Simulation summary

Task: estimate the r2SCAN+rVV10 result for the etch step (*O)SiF3 + HCl(g) + H2O(g) → *OH + H2O(g) + SiClF3(g) (HCl breaking the last Si-O back bond, with H2O as the proton's relay; once the site has reacted with 2 HF) on hydroxylated α-cristobalite SiO₂(101) (4.9 OH/nm², single silanols) (1.63 nm² slab model).
Answer: zero-point correction ΔE_ZPE to the energy of reaction from isolated reactants to isolated products 0.12 eV

Q: What does RPBE//r2SCAN+rVV10 give for the etch step (*Si)2(*SiH)SiI + I2(g) → (*Si)(*SiH)SiI2 + *SiI (I2 breaking the Si-Si back bond) on H-terminated Si(100)-(2×1) (one H per dimer atom) (1.18 nm² slab model) (remark: r2SCAN+rVV10 missed its lab check on barriers; a lower path may exist)?
A: The reaction barrier measured from the adsorbed initial state is 1.75 eV, the saddle-point energy relative to the separated-reactant asymptote is 1.92 eV, the energy barrier for the reverse reaction is 0.28 eV and the overall reaction barrier, taken as the greatest climb from any state to one after it is 1.92 eV.

Q: What does optB88-vdW//rev-vdW-DF2 give for HCOOH adsorbed on a Ru(101̄5) slab already carrying 1.2 chd per nm² (1.69 nm² cell, chd: 1,3-cyclohexadiene) (remark: the same calculation in rev-vdW-DF2 missed its lab check on clean surfaces)?
A: The binding energy to the surface (negative if bound) is -1.14 eV.

Q: What does DD-r2SCAN give for the Sc_Al-Ti_Al associate in AlN (most stable configuration of each charge state) (remark: not checked against measurements)?
A: The relaxation volume in charge state +1 with the Fermi level at the valence band maximum is 9.7 Å^3, the relaxation volume of the defect with charge +1, electron chemical potential at the CBM is 16.7 Å^3, the dE_f/dε_∥ ((001) biaxial strain, tension positive, charge state +1, EF = E_VBM) is -179 meV/%, the minimum ∂E_form/∂ε over orientations, uniaxial tension along [100] with lateral relaxation, charge state +1, Fermi level at Ev is -66 meV/% and the max. dE_f/dε over orientations (uniaxial stress ∥ [100], tensile ε > 0, q = +1, EF = E_VBM) is -60 meV/%.

Task: estimate the HISS result for an O vacancy with added F near the interface of amorphous HfO2 on amorphous SiO2 (model 2) (1.0 Å into the amorphous HfO2 from interface 1) (remark: one site in one model; not checked against measurements).
Answer: energy released on binding a free F atom, with the defect in charge state +1 both before and after 7.19 eV and detachment energy of fluorine as a free atom when the Fermi level lies at the conduction band edge of amorphous HfO₂ 5.30 eV

Task: estimate the HSE06 result for a Ptᵢ center in β-Si₃N₄ (charge-neutral).
Answer: on-site spring constant k_min of platinum in the most compliant direction 4.7 eV/Å², on-site force constant of Pt along the intermediate principal axis 6.2 eV/Å² and on-site spring constant k_max of platinum in the direction of greatest stiffness 6.2 eV/Å²

Q: What does harmonic transition-state theory on r2SCAN+rVV10//rev-vdW-DF2 give for the reaction Al(iPr-amd)(CH3)2* → Al(iPr-amd)(CH3)* + CH3* on Al/Ni-terminated NiAl(110) (iPr-amd: N,N'-diisopropylacetamidinate) (remark: the same calculation in rev-vdW-DF2 missed its lab check on barriers)?
A: The log10 of the probability of reaction per surface impingement from the gas at 300 °C is -0.7.

Task: estimate the r2SCAN molecular dynamics result for the recoil ejection of F from the surface of fluorinated m-HfO₂ (001) bearing 7.6 bridge-bonded F per nm² (kick 50° from the outward normal at a random open azimuth to the outermost F, which has 2 F-Hf bonds to the surface, 1.06 nm² cell at 0 K, single trajectory after a 13.85 eV recoil).
Answer: PE gain (t = 6.95 fs) 1.47 eV, PE gain (t = 14.51 fs) 3.63 eV, PE gain (t = 22.83 fs) 4.87 eV, PE gain (t = 32.76 fs) 5.69 eV, PE gain (t = 43.23 fs) 6.37 eV and PE gain (t = 54.14 fs) 6.84 eV

Q: What does r2SCAN give for an In atom (bonded to 6 O; 3.89 Å from the defect) at an O vacancy holding two H (charge 0; as two H on metals; the missing O was bonded to 2 In and 2 Zn; nearest metals In at 2.0 Å, Zn at 2.1 Å, Zn at 2.2 Å, In at 2.9 Å and Ga at 3.1 Å) in amorphous indium gallium zinc oxide with an atomic ratio of In:Ga:Zn = 1:1:4 (remark: not checked against measurements; a learned potential made the glass; with the core hole its sign may differ)?
A: The In 1s binding energy shift without final-state effects, relative to the In average in the defect-free film is -0.06 eV and the ΔEB(In 1s, initial state) with respect to the same site in the defect-free cell is -0.12 eV.

Task: estimate the transition-state theory on rev-vdW-DF2//r2SCAN+rVV10 result for the reaction H2O(g) + C2H5* → OH* + C2H6(g) (exchange with a surface group; the molecule's H atom bonds to the surface group's C atom, and the rest of the molecule stays on the surface) at a surface In atom on H/InN(0001), with the reaction site excluded from the H coverage (three-quarters of the surface atoms H-terminated, an adjacent In among them, A = 1.30 nm² per cell) (remark: not checked against measurements).
Answer: log10 r (r in s⁻¹ per free site), from the gas phase at 1 Torr and 400 °C 3.5, log10 r (r in s⁻¹ per free site), from the gas phase at 1 Torr and 550 °C 3.3, log10 r (r in s⁻¹ per free site), from the gas phase at 1 Torr and 700 °C 3.3, log10 of the rate constant in s⁻¹ from the adsorbed state at 400 °C 7.2, log10 of the rate constant in s⁻¹ from the adsorbed state at 550 °C 8.1 and log10 of the rate constant in s⁻¹ from the adsorbed state at 700 °C 8.8

Q: What does r2SCAN+rVV10 give for the reaction Si-O + HBr → Si-Br + H-O of one molecule with one Si-O bond in BPSG with an atomic ratio B:P:Si = 3:2:14 (modeled as Si₂₈B₆P₄O₇₅) (mean value for 3 representative bonds) (remark: this method missed its lab check on reaction energies; the glass is a bond-switching model; at some sites the attacked bond doesn't fully break)?
A: The energy of reaction from the separated gas molecule and glass, negative when energetically favored is 1.11 eV.

Q: What does r2SCAN give for Al substituting for Si at the Σ3 (112)[1-10] symmetric tilt grain boundary in fluorite CoSi2 (0.96 solute atoms per nm²) (remark: not checked against measurements)?
A: The lowest segregation energy relative to the same kind of site in bulk CoSi₂ (negative if bound) is -0.58 eV.

Task: estimate the RPBE//rev-vdW-DF2 result for the H₂O* → OH* + H* step on rhodium(111) carrying 2.5 preadsorbed N,N'-dimethylacetamidinate (Me-amd) ligands per nm² (1.57 nm² cell, Me-amd: N,N'-dimethylacetamidinate) (remark: not checked against measurements).
Answer: ΔE_rxn (species adsorbed separately) 0.36 eV

Task: estimate the HSE06 on r2SCAN geometries result for a Zn atom (bonded to 4 O; 3.29 Å from the defect) at an O vacancy with one H 4.0 Å away (charge -1; as H on metal; the missing O was bonded to 4 Zn; the metals nearest to the vacant site are In at 1.9 Å, Zn at 2.0 Å, Zn at 2.0 Å, Zn at 2.0 Å and In at 3.2 Å) in a-In-Zn-O (cation ratio In:Zn = 1:5) (remark: such values missed their lab check; a learned potential made the glass; it may ionize in a larger cell; metals trap two of the electrons, and in HSE06 such forms are almost never as stable as charge +1; the sign means little, as η is near 1).
Answer: ⁶⁷Zn quadrupole coupling constant (C_Q) 16.0 MHz

Q: What does HSE06 on r2SCAN geometries give for an O atom (bonded to 1 In and 3 Zn; 2.81 Å from the defect) at interstitial H (charge +1; as a hydroxyl; nearest metals Zn at 2.3 Å, Zn at 2.4 Å, In at 2.5 Å, Zn at 2.5 Å and Zn at 2.6 Å) in a-In-Zn-O (cation ratio In:Zn = 1:2) (remark: such values missed their lab check; a learned potential made the glass)?
A: The ¹⁷O quadrupolar coupling constant C_Q is -1.61 MHz.

Q: What does harmonic transition-state theory on r2SCAN+rVV10//rev-vdW-DF2 give for the MoF₅ + SiI₃ → MoF₄ + SiFI₃ reaction with all species adsorbed on Si-terminated Mo₅Si₃(110) (remark: the same calculation in rev-vdW-DF2 missed its lab check on barriers; a lower minimum than the products' lies just after the saddle)?
A: The log10 of the reverse rate coefficient in s⁻¹ per surface site at 300 °C, for unit coverages of the reacting species is 10.9.

Task: estimate the HSE06-D3(BJ)//r2SCAN+rVV10 result for the reaction O-H* + In(acac)3 → O-In(acac)2* + Hacac (first ligand exchange) on rutile SnO₂(110), hydroxylated with 4.7 terminal OH/nm² and 4.7 bridging OH/nm² (lateral cell area of 1.29 nm²) (remark: r2SCAN+rVV10 missed its lab check on barriers; sensitive to the slab's thickness; the saddle may be that of another motion).
Answer: maximum uphill energy along the full pathway through desorption, from any state to any later one 0.81 eV

Q: What does PBE0-D3(BJ)//ωB97X-D3(BJ) give for the gas-phase dissociative electron attachment e⁻ + Ni(CO)3(NCMe) → Ni(CO)2(NCMe)⁻ + CO (NCMe: acetonitrile) (remark: not checked against measurements; the double hybrid and the other functionals disagree)?
A: The thermochemical threshold Eth(0 K) is 0.56 eV.

Q: What does TASK give for a silicon vacancy (V_Si) in the vicinity of the Si(111)-SiO₂ interface (Si side of interface 1, 0.9 Å in, 1×O + 3×Si bonding) (remark: one site in one model; includes a wider rearrangement of the stack; the carrier is trapped on other atoms nearby; its rebonding leaves an atom further out short of a bond; a broken-symmetry spin state; the same calculation in HSE06 missed its lab check)?
A: The U_eff = E(q+1) + E(q−1) − 2E(q) at q = -1 is 0.71 eV.

Q: What does HSE06 + one-dimensional multiphonon theory give for the F_O-V_O associate in α-Al₂O₃ (net spin moment: 0 μB for charge +3, 1 μB for charge +2, metastable defect configuration for charge +2) (remark: the pair isn't bound at some charges; from an extrapolated curve; other routes probably dominate; such values missed their lab check badly, and real capture can be far faster)?
A: The direct multiphonon electron capture cross-section at 300 K, charge state +3 is 1.3e-21 cm², the direct multiphonon electron capture cross-section at 150 K, charge state +3 is 5e-22 cm², the direct multiphonon electron capture cross-section at 450 K, charge state +3 is 8.4e-21 cm², the direct multiphonon electron capture coefficient at 300 K for the defect in charge state +3 is 2.5e-14 cm³/s and the Eσ for electron capture near 300 K, initial charge state q = +3 is 0.09 eV.

Task: estimate the rev-vdW-DF2 result for the band of the Ga-O stretch of OH bonded to Ga (the higher in wavenumber of 2 such; one mode per cell) at the reacting site before the step O-H* + HfCl4 → O-HfCl3* + HCl on InGaZnO₄ (amorphous, surface OH: 6.9 nm⁻²) (A_cell = 1.2 nm²) (remark: such values missed their lab check in r2SCAN+rVV10; one small patch, and a learned potential made the glass).
Answer: harmonic vibrational wavenumber ν̃ 641 1/cm

Q: What does ωB97M-V/SMD//B3LYP-D4 with no outer waters and a literature proton hydration energy give for [Cu(C₃H₄N₂)₂(H₂O)₄]²⁺ = [Cu(C₃H₄N₂)₂(OH)(H₂O)₂]⁺ + H₂O + H⁺ (aqueous) (ligand, in any protonation state: pyrazole) (remark: this method missed its lab check; the method's mean absolute error on like measurements is 4.1 log units)?
A: The acid dissociation exponent at 25 °C is 4.1 and the standard free energy of reaction (ΔG°_r, 25 °C) is 23.4 kJ mol⁻¹.

Q: What does CCSD(T)//ωB97X-D3(BJ) give for the protonolysis reaction SiClI(CH₃)₂(g) + HI(g) → SiClI₂CH₃(g) + CH₄(g)?
A: The enthalpy of reaction at 298 K is -67.3 kJ mol⁻¹.

Task: estimate the PBE0-D3(BJ)/SMD//B3LYP-D4 with no outer waters and a literature proton hydration energy result for [Fe(NO₃)(H₂O)₅]⁺(aq) = [Fe(NO₃)(OH)(H₂O)₄](aq) + H⁺(aq) (ligand, in any protonation state: nitrate) (remark: the same calculation in ωB97M-V/SMD missed its lab check; the method's mean absolute error on like measurements is 4.1 log units).
Answer: acid dissociation exponent at 25 °C 10.3

Q: What does r2SCAN give for a Zn atom (bonded to 5 O; 3.76 Å from the defect) at an O vacancy holding one H (charge +1; as H on metal; the missing O was bonded to 3 In; nearest metals In at 2.1 Å, In at 2.3 Å, In at 2.5 Å, Zn at 3.4 Å and In at 3.5 Å) in amorphous indium gallium zinc oxide with an atomic ratio of In:Ga:Zn = 5:1:6 (remark: such values missed their lab check; a learned potential made the glass)?
A: The ⁶⁷Zn quadrupole coupling constant (C_Q) is 15.6 MHz and the asymmetry parameter η of the electric field gradient tensor is 0.62.

Q: What does HSE06 give for the As_Ge-V_Ge associate in rutile GeO₂ (space group P4₂/mnm, No. 136) (charge -2, spin 1/2, about C1 symmetry, nucleus: As with 6 O at 1.71 to 1.93 Å, part of the defect, 4.41 Å from the atom with the most spin) (remark: the isotropic part lacks core polarization; in a test radical the isotropic part was over 25% off the all-electron value)?
A: The principal HFCC A(⁷⁵As), smallest in magnitude is -0.20 MHz, the principal HFCC A(⁷⁵As), intermediate in magnitude is -0.58 MHz and the principal HFCC A(⁷⁵As), greatest in magnitude is -0.63 MHz.

Q: What does collision-limit rate theory on ωB97M-V//ωB97X-D3(BJ) give for the protonolysis reaction ScCl₃(g) + PH₃(g) → Sc(PH₂)Cl₂(g) + HCl(g) (remark: this method missed its lab check on rates; no saddle was found, and the real rate may be far lower)?
A: The base-10 logarithm of an upper bound on the probability of reaction per collision (100 °C, high-pressure limit) is -20.9, the base-10 logarithm of an upper bound on the probability of reaction per collision (200 °C, high-pressure limit) is -16.2, the base-10 logarithm of an upper bound on the probability of reaction per collision (300 °C, high-pressure limit) is -13.2 and the base-10 logarithm of an upper bound on the probability of reaction per collision (400 °C, high-pressure limit) is -11.1.

Task: estimate the RPBE ΔSCF on r2SCAN+rVV10 geometries result for an F atom (bonded to 2 W of the surface; one of 2 alike) of reacted SF4 (split into S (on W) and 4 × F (on W)) on bare W(110) (coverage 0.88 per nm²) (remark: not checked against measurements; other products may be lower).
Answer: ΔEB(F 1s) + Φ(adsorbate-free surface), relative to the average over 4 F bonded to S in gaseous SF₄ -4.57 eV

Task: estimate the rev-vdW-DF2 result for the reaction SiH4* → SiH3* + H* on Ni-terminated δ-Ni2Si(100) (axes b < a < c) precovered with 2.9 PF3 per nm² (1.05 nm² cell).
Answer: length of the breaking Si-H bond in the transition state 2.06 angstrom, TS imaginary mode frequency with a frozen slab (absolute value) 299 1/cm, net Bader charge of the adsorbate at the transition state 0.07 e and ZPVE correction to the forward barrier height -0.04 eV

Q: What does r2SCAN + one-dimensional multiphonon theory with HSE06 coupling give for a Sc_Zn center in zinc-blende ZnS (space group F4̄3m, No. 216) (spin magnetic moments of 0 and 1 μB in charge states +1 and 0, respectively) (remark: other routes probably dominate; such values missed their lab check badly, and real capture can be far faster)?
A: The direct multiphonon electron capture cross-section at 300 K, charge state +1 is 2.9e-20 cm².

Q: What does PBEsol give for layered hexagonal (held flat) GaN with P on 2.08% of the anion sites (variable-cell relaxation to zero stress, Ga₄₈PN₄₇ supercell) (remark: not checked against measurements)?
A: The E − Ewz is 469.9 meV per formula unit.

Q: What does TASK on r2SCAN geometries give for Sn-substituted BAs (F-43m, B-site dopant fraction 6.25%, dopant concentration 2.3×10²¹ cm⁻³) (periodic dopants in the neutral charge state, lattice vectors of the r2SCAN-relaxed undoped host, spin-orbit effects omitted) (remark: not checked against measurements)?
A: The band velocity at EF normalised to the undoped value after correction for band folding by the dopant array is 0.99, the spectral weight of the unfolded band at the Fermi surface is 83 %, the tin admixture in the band at the Fermi energy is 9.8 % and the contribution of the replaced host atom to the band at the Fermi surface before doping is 2.8 %.